DFT results

We ran r²SCAN on GaNiSb (No. 166) and found that its bulk modulus is 101 GPa.

When Sn2Ca5As6 (No. 55) is calculated with r²SCAN+rVV10, the bulk modulus is 49 GPa.

We ran r²SCAN on AlY2C (No. 194) and found that its bulk modulus is 71 GPa.

We ran r²SCAN+U on Co2CaO4 (No. 88) and found that its bulk modulus is 129 GPa.